DFT results

We ran r2SCAN meta-GGA on K2HfTeO6 [No. 225] and found that its enthalpy of formation is -2.3 eV/atom.
When V4C2PS [No. 187] is calculated with DFT-LDA (remark: doubtful: it includes the strain energy of another functional's geometry), the enthalpy of formation is -0.9 eV/atom.
When K2HSI [No. 11] is calculated with DFT-LDA, the enthalpy of formation is -1.3 eV/atom.
We ran rSCAN on Al4SeS3Cl4 [No. 156] (remark: doubtful: it includes the strain energy of another functional's geometry) and found that its enthalpy of formation is -1.5 eV/atom.
We ran DFT-LDA on ZnMnO3 [No. 148] (remark: doubtful: it includes the strain energy of another functional's geometry) and found that its enthalpy of formation is -1.9 eV/atom.
When YHfZr2N [No. 123] is calculated with PET-MAD-S 1.6 (machine-learned potential), the enthalpy of formation is -0.7 eV/atom.
We ran r2SCAN+rVV10 on Rh2Au3 [I4/mmm] (remark: doubtful: it includes the strain energy of another functional's geometry) and found that its enthalpy of formation is 0.2 eV/atom.
When SrAgBr6 [No. 2] is calculated with DFT-LDA, the enthalpy of formation is -1.4 eV/atom.
When ordered Ba0.5Sr0.5In [No. 123] is calculated with DFT-LDA, the enthalpy of formation is -0.6 eV/atom.
We ran DFT-LDA on ScGe2SbSe5 [No. 8] (remark: doubtful: it includes the strain energy of another functional's geometry) and found that its enthalpy of formation is -0.6 eV/atom.
We ran SCAN on Mg3In2 [P-3m1] and found that its enthalpy of formation is -0.1 eV/atom.
We ran DFT (PBEsol) on SrCa2MgO4 [No. 65] and found that its enthalpy of formation is -2.8 eV/atom.
We ran MS1 on Ir3PtSi4 [No. 123] (remark: doubtful: it includes the strain energy of another functional's geometry) and found that its enthalpy of formation is -0.2 eV/atom.
We ran rVV10 on BaAl2SnO6 [No. 164] and found that its enthalpy of formation is -2.4 eV/atom.
We ran rVV10 on ZrTe2S [No. 11] and found that its enthalpy of formation is -0.9 eV/atom.
When BaCuScSe3 [No. 11] is calculated with r2SCAN meta-GGA, the enthalpy of formation is -1.7 eV/atom.